DFT results

2×1-reconstructed (100) face of silicon with each row consisting of identically oriented NH2–Si–Si–H dimers, band of the Si-H stretch of SiH bonded to three Si (2 modes per cell) at the reacting site after the step N-H* + MoO2Cl2 → N-MoO2Cl* + HCl, slab model with a cell area of 1.2 nm² by rev-vdW-DF2 (remark: not checked against measurements; the product may have lower forms) -> IR intensity per cell with the field normal to the surface 18 km/mol
α-cristobalite SiO2(101) with 4.9 single silanols per nm², band of the Si-O stretch of OH bonded to Si (mixed with the motion of the slab's own bonds; the higher in wavenumber of 2 such; one mode per cell) at the reacting site after the step O-H* + SiMe2(NMe2)2 → O-SiMe2(NMe2)* + HNMe2, 1.6 nm² cell by r2SCAN+rVV10 (remark: not checked against measurements; the product may have lower forms) -> IR intensity per cell with the field normal to the surface 79 km/mol
hydroxylated α-Al2O3(0001) with a bridging OH density of 15.3 nm⁻², band of the bend of CH bonded to two C (mixed with the skeletal bend at CH bonded to two C and Hf; the 4th highest in wavenumber of 7 such; one mode per cell) at the reacting site after the step O-H* + Hf(MeCp)2Me(OMe) → O-Hf(MeCp)2(OMe)* + CH4, slab model with a cell area of 1.4 nm² by GGA-PBEsol (remark: not checked against measurements; the product may have lower forms; rough, from few k-points) -> in-plane infrared intensity Ix + Iy per cell 9.4 km/mol
AlN(10-10), with one NH2 on each top Al and one H on each top N, band of the rock of CH3 bonded to N (mixed with the rock of CH3 bonded to C; skeletal bend at N bonded to two C and Hf; the 3rd highest in wavenumber of 3 such; one mode per cell) at the reacting site after the step N-H* + Hf(NEtMe)4 → N-Hf(NEtMe)3* + HNEtMe, 0.9 nm² cell by rev-vdW-DF2 (remark: not checked against measurements; the product may have lower forms) -> IR intensity per cell with the field normal to the surface 4.3 km/mol
amorphous Si3N4 with 4.3 F and 4.3 NH per nm², band of the antisymmetric Si-N stretch of NH bonded to two Si (mixed with the bend of NH bonded to two Si; one mode per cell), 1.2 nm² cell by r2SCAN+rVV10 (remark: not checked against measurements; one small patch, and a learned potential made the glass) -> IR intensity per cell with the field normal to the surface 0.3 km/mol
Ge(100)-(2×1) with the dangling bond of each dimer atom saturated by H, band of the antisymmetric C-H stretch of CH3 bonded to C (6 modes per cell) at the reacting site after the step Ge-H* + Hf(NEtMe)4 → Ge-Hf(NEtMe)3* + HNEtMe, slab model with a cell area of 1.3 nm² by GGA-PBEsol (remark: not checked against measurements; the product may have lower forms) -> IR intensity per cell with the field normal to the surface 20 km/mol
hydroxylated m-HfO2(-111) surface (OH coverage: 2.3 nm⁻² terminal, 2.3 nm⁻² bridging), band of the Hf-O stretch of OH bonded to Hf (mixed with the torsion of OH bonded to Hf; one mode per cell) at the reacting site before the step O-H* + SiMe3Cl → O-SiMe3* + HCl, slab model with a cell area of 1.3 nm² by GGA-PBEsol (remark: not checked against measurements; rough, from few k-points) -> in-plane infrared intensity Ix + Iy per cell 26 km/mol